Au₇Al₅ (space group No. 12)
functional: r2SCAN
average DOS within approximately ±0.4 eV of the Fermi level: 0.261 states/eV per atom

body-centered cubic Au, substitutional Rh impurity, substitution level 1/32
functional: r2SCAN+SOC
average DOS within approximately ±0.4 eV of the Fermi level: 0.348 states/eV per atom

Mg5Sc3 (space group I4/mmm), neutral Sc vacancy (14-fold site), 32-atom cell
functional: r2SCAN
average DOS within approximately ±0.4 eV of the Fermi level: 0.787 states/eV per atom

TaPt₂S₃Se₃ (space group No. 156), neutral Pt vacancy (site 2 of 2), supercell of 36 atoms
functional: HSE06+D3(BJ)
average DOS within approximately ±0.4 eV of the Fermi level: 0.186 states/eV per atom

IrRhCuSi (space group No. 216)
functional: HSE06
average DOS within approximately ±0.4 eV of the Fermi level: 0.239 states/eV per atom

TaW₄N₅ (space group No. 187)
functional: r2SCAN+SOC
average DOS within approximately ±0.4 eV of the Fermi level: 0.450 states/eV per atom

TaMo₂SnS₈ (space group No. 187), neutral S vacancy (site 4 of 4), supercell of 36 atoms
functional: rev-vdW-DF2
average DOS within approximately ±0.4 eV of the Fermi level: 0.184 states/eV per atom

Pd5S2 (space group P-1)
functional: AM05
average DOS within approximately ±0.4 eV of the Fermi level: 0.614 states/eV per atom

BaMg₂AuAg (space group No. 107), K-for-Ba substitution, substitution level 1/5
functional: HSEsol
average DOS within approximately ±0.4 eV of the Fermi level: 0.433 states/eV per atom

MoIr₄Cu₃Al₄ (space group No. 5), neutral Ir vacancy (next to 5 Al, 4 Cu, 2 Ir and 1 Mo), supercell of 36 atoms
functional: PBEsol
average DOS within approximately ±0.4 eV of the Fermi level: 0.515 states/eV per atom

Sc3RuRh2Ga3 (space group P-62m), neutral Ga-on-Rh antisite, 27-atom cell
functional: PBEsol
average DOS within approximately ±0.4 eV of the Fermi level: 0.654 states/eV per atom

NbS (space group No. 156), Ba-for-Nb substitution, substitution level 1/18
functional: r2SCAN+SOC
average DOS within approximately ±0.4 eV of the Fermi level: 0.609 states/eV per atom

Mg₂Ga (space group No. 189), Li-for-Mg substitution (next to 6 Ga and 6 Mg), substitution level 1/24
functional: WC
average DOS within approximately ±0.4 eV of the Fermi level: 0.380 states/eV per atom

Mg2PtSn (space group P4/mmm), Cu substituting for Pt, 1 in 8
functional: HSE06
average DOS within approximately ±0.4 eV of the Fermi level: 0.266 states/eV per atom

MnFe₈Pt₂Pd (space group No. 6), neutral N interstitial, supercell of 24 atoms
functional: HSE06
remark: not the ground state
average DOS within approximately ±0.4 eV of the Fermi level: 0.352 states/eV per atom
near-EF spin polarization: -38.58 %
total magnetization of the cell: 58.58 μ_B

CaY₂Te₃ (space group No. 164), neutral Te vacancy (next to 6 Y), supercell of 24 atoms
functional: MS0
average DOS within approximately ±0.4 eV of the Fermi level: 0.481 states/eV per atom

Ti₅Mo₂C₇ (space group No. 166)
functional: LDA
average DOS within approximately ±0.4 eV of the Fermi level: 0.299 states/eV per atom

Ba₃MgO (space group No. 221), neutral O vacancy, supercell of 40 atoms
functional: BLYP
average DOS within approximately ±0.4 eV of the Fermi level: 0.975 states/eV per atom

CaTcF6 (space group Fm-3m), neutral Ca vacancy, 32-atom cell
functional: LDA
remark: doubtful: the average over energy may be far from the value at the Fermi level itself, and can even change the other way
average DOS within approximately ±0.4 eV of the Fermi level: 1.029 states/eV per atom

beta-CeZnPO, N-for-O substitution, substitution level 1/8
functional: GAM
average DOS within approximately ±0.4 eV of the Fermi level: 1.582 states/eV per atom
near-EF spin polarization: 97.17 %
total magnetization of the cell: 6.999 μ_B
maximum local spin moment: 0.958 μ_B

In4Ga2As3Sb3 (space group Pm), neutral Ga-on-As antisite (site 2 of 3), 24-atom cell
functional: HSE06
average DOS within approximately ±0.4 eV of the Fermi level: 0.148 states/eV per atom

La₆NSe₃S₂ (space group No. 12)
functional: r2SCAN+SOC
average DOS within approximately ±0.4 eV of the Fermi level: 0.418 states/eV per atom

V₂HfTa₂C₅ (space group No. 160), neutral vanadium vacancy (site 1 of 2), supercell of 40 atoms
functional: PBEsol
average DOS within approximately ±0.4 eV of the Fermi level: 0.350 states/eV per atom

MnAu₅Cu₂ (space group No. 55)
functional: r2SCAN
average DOS within approximately ±0.4 eV of the Fermi level: 0.301 states/eV per atom
near-EF spin polarization: -12.50 %
maximum local spin moment: 4.295 μ_B

TaCoAl5 (space group P4/mmm), Cu substituting for Co, 1 in 4
functional: r2SCAN+rVV10
average DOS within approximately ±0.4 eV of the Fermi level: 0.438 states/eV per atom

MAX-phase Ta₂GaC, In-for-Ga substitution, substitution level 1/8
functional: N12
average DOS within approximately ±0.4 eV of the Fermi level: 0.353 states/eV per atom

HfSb₂ (space group No. 129), Ta-for-Hf substitution, substitution level 1/8
functional: r2SCAN+SOC
average DOS within approximately ±0.4 eV of the Fermi level: 0.321 states/eV per atom

RhPt₂Cu₅ (space group No. 139)
functional: r2SCAN
average DOS within approximately ±0.4 eV of the Fermi level: 0.784 states/eV per atom

WC-type NbN (space group P-6m2), Fe substituting for Nb, 1 in 18
functional: r2SCAN
average DOS within approximately ±0.4 eV of the Fermi level: 0.141 states/eV per atom
near-EF spin polarization: 17.68 %
total magnetization of the cell: 2.783 μ_B
maximum local spin moment: 3.046 μ_B

ordered Sn₀.₃₇₅Si₀.₁₂₅Ge₀.₅ (space group No. 38), neutral Ge vacancy (site 3 of 3), supercell of 32 atoms
functional: vdW-DF3-opt1
average DOS within approximately ±0.4 eV of the Fermi level: 0.246 states/eV per atom

La3Pd4 (space group P21/m), neutral La vacancy (7-fold site), 28-atom cell
functional: N12
average DOS within approximately ±0.4 eV of the Fermi level: 0.674 states/eV per atom

Pd3Bi (space group Pmma), neutral Pd vacancy (site 2 of 4), 32-atom cell
functional: r2SCAN+SOC
average DOS within approximately ±0.4 eV of the Fermi level: 0.498 states/eV per atom